Calculated properties

With r2SCAN, we obtain for the Mg₄Ga₂N (103) surface (I4₁/amd) a surface energy per unit area of 1.11 J/m².
Calculations on the ZnWN₂ (10-13) surface (P6₃mc) with r2SCAN (remark: may be polar) yield a surface energy per unit area of 2.20 J/m².
Calculations on a v_{N}[0] center in ZrMo₃N₆ (P6₃/mcm) with r2SCAN yield a vacancy-induced change in total magnetic moment of 0.00 μ_B.
With r²SCAN+U, we obtain for Cr₈PaSn₈As₇O₄₈ (C2) a ρ of 6.28 g cm⁻³.
Calculations on PrCuS2 (P21/c) with r2SCAN yield a bulk elastic modulus of 78 GPa.
Calculations on the Si₃₇C₃₅ (10-10) surface (P3m1) with r2SCAN yield a surface energy per unit area of 2.26 J/m².
Calculations on Ba3MgGe2O8 (P-3) with r2SCAN yield a calculated smallest valence-to-conduction band separation at the same k-point of 4.78 eV.
With r2SCAN, we obtain for the LaTh₂NbO₈ (103) surface (I-42m) a surface energy per unit area of 1.26 J/m².
Calculations on the Al₅GeP₄ (100) surface (I-4) with PBEsol yield a surface energy per unit area of 0.89 J/m².
Calculations on TaIr₂ (Pnma) with LDA yield a formation energy of -0.62 eV/atom.
Calculations on ScRu4Ge2 (P42/mnm) with PBEsol yield a modulus of rigidity (G) of 70 GPa and a Young's modulus of elasticity of 188 GPa.
Calculations on K₃Zn₂TaTe₆ (I4/mcm) with r²SCAN+rVV10 yield an atomic volume of 31.9 Å³ per atom.
With HSE06, we obtain for Rb3DySc2O6 (P63/mcm) (remark: 4f levels left out) a calculated Eg of 5.12 eV.
With r2SCAN, we obtain for CuNb₃O₈ (Cmcm) a modulus of rigidity (G) of 15 GPa and a Young's modulus of elasticity of 40 GPa.
Calculations on AgAl₅Te₂Se₆ (C2) with r²SCAN+rVV10 yield a ρ of 4.41 g cm⁻³, a formation energy with respect to competing phases of 36 meV/atom and a cohesive energy of 3.87 eV/atom.
Calculations on Ca2FeTaO6 (P21/c) with r²SCAN+U yield a modulus of rigidity (G) of 95 GPa and a Young's modulus of elasticity of 242 GPa.
With r2SCAN, we obtain for GdNi3 (R-3m) a bulk elastic modulus of 139 GPa.
Calculations on Ti₃Si₂N₆ (R-3m) with r2SCAN yield a bulk elastic modulus of 116 GPa.
With r²SCAN+rVV10, we obtain for KNa5As2 (Immm) a ρ of 2.07 g cm⁻³, a formation energy with respect to competing phases of 66 meV/atom and a cohesive energy of 2.06 eV/atom.
With r2SCAN, we obtain for SiCH₂ (P3m1) a calculated Eg of 4.33 eV.
Calculations on the Mn₂FeRh₄Pb (001) surface (Pmmn) with r2SCAN yield an E_vac − EF of 4.30 eV.
Calculations on the Li₁₂OsMo₅O₂₄ (10-1) surface (P1) with r2SCAN (remark: may be polar) yield a surface energy per unit area of 0.45 J/m².
Calculations on Mn8Sb16O33 (P1) with r²SCAN+U yield an atomic volume of 16.0 Å³ per atom.
With HSE06, we obtain for B₉₆CO₁₅ (R3m) a calculated Eg of 2.12 eV.
With r2SCAN, we obtain for Cu₂CdGe₃S₈ (R-3m) an atomic volume of 20.1 Å³ per atom.
Calculations on Ag₃₂Po(SO₄)₈Te₇ (R3) with r²SCANh yield a calculated Eg of 1.82 eV.
With r²SCAN+rVV10, we obtain for NaLiAc₂O₂Te₂ (P4/nmm) a ρ of 6.65 g cm⁻³, a formation energy with respect to competing phases of 28 meV/atom and a cohesive energy of 5.13 eV/atom.
With r2SCAN, we obtain for LaTiClF₆ (Pnma) a modulus of rigidity (G) of 30 GPa and a Young's modulus of elasticity of 77 GPa.
Calculations on Li₄Mn₂TiSnO₈ (P4₁22) with r²SCAN+U yield a net spin moment of 0.00 μB/atom.
With r²SCAN+rVV10, we obtain for Cd₃InSbTe₃ (R3m) a bulk elastic modulus of 42 GPa.
Calculations on K2Ba (P63/mmc) with r²SCAN+rVV10 yield a ρ of 1.67 g cm⁻³, a cohesive energy of 1.31 eV/atom and an electronic DOS g(EF) of 0.756 per eV per atom.
With r2SCAN, we obtain for the MnFeAl₂ (100) surface (I4/mmm) an E_vac − EF of 4.54 eV.